With r2SCAN meta-GGA, we obtain for an interstitial N atom (Nᵢ) in α-aluminum oxide (charge -1, C1 symmetry, atom: the defect's N, with 1 O and 3 Al as neighbours) an on-site IFC along the stiffest principal axis (rest of the lattice fixed) of 31.9 eV/Å², a middle eigenvalue of the on-site force-constant matrix with all other atoms held fixed of 29.2 eV/Å² and a self-force constant along the softest principal axis with the rest of the lattice frozen of 16.4 eV/Å².